Simulation summary

* Li4SrBi2 (space group R-3m), neutral bismuth vacancy defect (Vac_Bi), 49-atom cell: r²SCAN mean outward shift of the defect site's first shell of neighbours 0.009 Å, largest shift of a host atom 0.243 Å
* CaSn2Te3, (001)-cut slab, about 13 Å thick ({110} on the underlying cubic axes): HISS ionization potential 5.11 eV
* RhCo2 (space group P4/nmm): LDA net magnetic moment 1.05 μB per atom
* Fe4CoNi15 (space group P4/mmm), manganese substituting for iron (Mn_Fe) (site 2 of 2), 12.5% Mn: r²SCAN density of states within about 0.4 eV of the Fermi level 0.674 states/eV per atom, spin polarisation near the Fermi level -61.36 %, net spin moment of the cell 50.8 μB, largest spin moment on one atom 3.635 μB
* V4Pd (space group Fmmm), (100) surface, 7.7 Å film: r²SCAN density of states within about 0.2 eV of the Fermi level 1.243 states/eV per atom
* SrCaAg4Ge2S8 (space group P222): evGW0@r2SCAN median energy of the optical transitions 6.553 eV
* SrLaIr2Ge4 (space group Amm2), (010) surface, 8.8 Å film: r²SCAN mean distance to the nearest neighbour 2.608 Å, distance between the film's outermost nuclei 7.218 Å, shortest distance between two atoms 2.371 Å
* Y5Au4Al (space group P4/mmm), (110) surface, 10.1 Å film: r²SCAN (remark: doubtful) density of states within about 0.2 eV of the Fermi level 0.736 states/eV per atom
* Co2Ag2Cu, (001) film, about 11 Å thick (on the ordered crystal's own axes): GGA-PBEsol lattice constant a 2.697 Å, lattice constant b 8.901 Å, mean distance to the nearest neighbour 2.457 Å, height between the outermost atoms 9.854 Å
* ScHf2Zr4Ti (space group P4/mmm): HSE density of states within about 0.4 eV of the Fermi level 1.128 states/eV per atom
* double perovskite NaLaFeWO6, lutetium substituting for lanthanum (Lu_La), 1 in 4: r²SCAN density of states within about 0.4 eV of the Fermi level 0.121 states/eV per atom, spin polarisation near the Fermi level -98.89 %, net spin moment of the cell 16 μB, largest spin moment on one atom 3.594 μB
* Sr3ZnTaNbO9 (space group P3m1): SCAN+rVV10 (remark: doubtful: it includes the strain energy of another functional's geometry) formation energy -3.14 eV per atom
* TbPo (space group Fm-3m): r²SCAN density of states within about 0.2 eV of the Fermi level 3.271 states/eV per atom, mean Fermi velocity 1.151 10⁵ m/s, spin polarisation near the Fermi level -82.62 %, largest spin moment on one atom 5.586 μB
* Ba3WO6 (space group C2/m), hydrogen substituting for oxygen (H_O) (3-fold site), 1 in 24: HSE computed widest gap near the Fermi level 4.080 eV, computed gap between filled and empty levels 0.000 eV
* PbMn2Cl6 (space group P-31m), (10-11) surface, 12.4 Å film: GGA-PBEsol net magnetic moment 1.11 μB per atom
* D019 WCo3 (space group P63/mmc): PBEsol+DMFT largest lasting moment of a d shell in the paramagnet 0.232 μB, largest instantaneous moment of a d shell 1.462 μB
* TiSi (space group C2/c): r²SCAN bulk modulus 154 GPa
* VW3B8 (space group P6/mmm): r2SCAN-L (remark: doubtful: it includes the strain energy of another functional's geometry) energy of mixing from VB2 and WB2 in the P6/mmm structure 4.326 meV/atom
* GaAlAs2 (space group P3m1), tin substituting for gallium (Sn_Ga) (site 1 of 3), 1 in 12: GGA-PBEsol (remark: doubtful) net spin moment of the cell 0.314 μB, largest spin moment on one atom 0.022 μB
* Sr4IrAu (space group P4/mmm): PET-OMat-S (machine-learned potential) volume 34.7 Å³ per atom
* NbWB (space group Cmcm), (001) surface, 6.3 Å film: r2SCAN+SOC work function 3.76 eV
* Cu2HgSiSeTe3 (space group Cm), (010) surface, 8.5 Å film: GGA-PBEsol (remark: doubtful: the cells may differ in a second way, such as a distortion that only some of them made, so their differences needn't come from the stated change) ionization potential 5.18 eV
* In8SeS7 (space group R3m): HSE06+D3 computed band gap 1.66 eV
* MgPb4Se5 (space group C2/m): LDA (remark: doubtful: it includes the strain energy of another functional's geometry) formation energy -0.65 eV per atom
* hexagonal Sb2Te (space group P-3m1), I substituting for Te (6-fold site), 1 in 12: r2SCAN+D3(BJ) (remark: doubtful) substitution energy 0.23 eV
* MgYAu2 (space group Fm-3m), Cd substituting for Mg, 1 in 8: HSE12s density of states within about 0.4 eV of the Fermi level 0.470 states/eV per atom
* TiCoAl (space group Cmcm): r²SCAN volume 13.5 Å³ per atom
* Li6NCl3 (space group P-3m1), (11-20) surface, 5.4 Å film: HSE12 ionization potential 4.08 eV
* Cd5SSe4 (space group Cm), aluminum substituting for cadmium (Al_Cd) (site 1 of 5), 1 in 15: r²SCAN lattice constant a 14.23 Å, lattice constant b 4.297 Å, lattice constant c 10.55 Å, mean distance from the doped site to its 4 nearest neighbours 2.392 Å, change in volume per atom -0.415 %
* Pb2Sn2S3Te (space group P-1): LDA (remark: doubtful: it includes the strain energy of another functional's geometry) formation energy -0.43 eV per atom
* TiTaMo3 (space group Fmm2): EAM (force field) shear modulus (Hill average) 88.74 GPa, Young's modulus (Hill average) 233.2 GPa, Poisson's ratio (Hill average) 0.314, longitudinal speed of sound in a polycrystal 5.590 km/s, transverse speed of sound in a polycrystal 2.910 km/s, elastic Debye temperature 381.8 K
* Tl2Cu2ZrS4 (space group C2/m), (010) surface, 7.4 Å film: LDA (remark: doubtful: it includes the strain energy of another functional's geometry) surface energy 0.60 J/m²